Calculated properties

AlN [P63mc], recoiling Al atom, wurtzite (B4), 4-fold coordinated by N, 192-atom box at 0 K, initial momentum tilted about 3° from [0001] and 3° from the bond vector toward a neighbor, with the N atom 1.9 Å ahead lying 0.1 Å off the recoil axis, one simulation with 106 eV transferred to the struck atom
functional: r2SCAN molecular dynamics
PKA kinetic energy at t = 3.28 fs: 76.48 eV
PKA kinetic energy at t = 5.07 fs: 26.69 eV
PKA kinetic energy at t = 7.03 fs: 9.10 eV
PKA kinetic energy at t = 10.82 fs: 4.75 eV
PKA kinetic energy at t = 16.02 fs: 1.63 eV
PKA kinetic energy at t = 23.92 fs: 0.47 eV

AlAs [F-43m], recoiling Al atom, 10.9 eV PKA bonded to 4 As, 144-atom supercell, 0 K, recoil along [0.27 -0.77 1], 48° from the direction to a bonded neighbor, impact parameter 1.0 Å relative to the Al atom 3.9 Å ahead, single trajectory
functional: r2SCAN molecular dynamics
PKA kinetic energy at t = 405.04 fs: 0.25 eV

WSe2, recoiling Se atom, 2H polytype (3 W neighbours), 150-atom box at 0 K on the r2SCAN+rVV10 lattice, knock-on aimed ~3° off one bond and away from its partner, 98° from head-on at a bonded neighbour, 133° from the c axis, clearing the Se atom 3.0 Å ahead by 2.3 Å, single 10.9 eV knock-on run
functional: r2SCAN molecular dynamics
PKA kinetic energy at t = 61.47 fs: 2.79 eV
PKA kinetic energy at t = 95.54 fs: 0.59 eV
PKA kinetic energy at t = 140.54 fs: 0.53 eV
PKA kinetic energy at t = 208.04 fs: 0.64 eV
PKA kinetic energy at t = 313.04 fs: 0.17 eV
PKA kinetic energy at t = 463.04 fs: 0.18 eV

ZnGaInO4, recoiling O atom, layered, Ga/Zn-ordered, axes b < a < c, PKA bonded to 1 Ga and 3 In, 182-atom supercell, 0 K, recoil ~3° off [010], 43° from the closest bond direction, impact parameter 0.2 Å to the O atom 3.3 Å ahead, single trajectory, recoil energy 15.7 eV
functional: r2SCAN molecular dynamics
remark: may be off, as a trajectory didn't conserve energy well
PKA kinetic energy at t = 312.19 fs: 0.12 eV

Sb2Te3, recoiling Te atom, tetradymite structure, PKA bonded to 6 Sb, 140-atom supercell at 0 K, r2SCAN+rVV10 lattice constants, recoil direction [0.07 -1 0.93 0.13], 47° off the nearest bond direction, impact parameter 1.9 Å to the Te atom 4.0 Å ahead, single trajectory at a PKA energy of 13.1 eV
functional: r2SCAN molecular dynamics
PKA kinetic energy at t = 881.9 fs: 0.17 eV